When Sc<sub>6</sub>CrGa<sub>2</sub> (space group P-62m) is calculated with r²SCAN, the electric field gradient V<sub>zz</sub> at Cr is 3.79 ×10²¹ V/m², the asymmetry parameter η of the Cr EFG tensor is 0.00, the Cr quadrupolar coupling constant C<sub>Q</sub> (absolute value) is 13.7 MHz, the highest nuclear quadrupole resonance frequency of chromium is 6.87 MHz, the electric field gradient V<sub>zz</sub> at Ga is 11.2 ×10²¹ V/m² and the asymmetry parameter η of the Ga EFG tensor is 0.00.

When YThPd<sub>6</sub> (space group P4/mmm) is calculated with r²SCAN, the electric field gradient V<sub>zz</sub> at Y is -0.32 ×10²¹ V/m² and the asymmetry parameter η of the Y EFG tensor is 0.00.